First-principles data

| crystal | system | functional | remark | distance from Ni to its nearest bonded Al neighbour [Å] | max. Ni-Al bond distance [Å] | lower end of the Ni–Ni bond-length range [Å] | max. Ni-Ni bond distance [Å] | distance from surface Ni to the bonded Cl atom of the adsorbate [Å] |
|---|---|---|---|---|---|---|---|---|
| NiAl(110) (clean surface) | surface Ni atom (bonded to 6 Al and 4 Ni, and to Cl of the adsorbate; 0.1 Å below the adsorbate-free surface's top heavy atom) beside reacted SiMe2Cl2 (split into C2H6ClSi (on Al and Ni) and Cl (on Al and Ni)), coverage 1.08 per nm² | r2SCAN+rVV10 | other products may be lower | 2.41 | 2.54 | 2.77 | 2.93 | 2.38 |